* sinoite (Si₂ON₂), substitutional rhodium on the silicon site: r2SCAN shortest Rh–N bond length, q = -4 2.09 Å, off-center displacement of Rh (charge state -4) 0.73 Å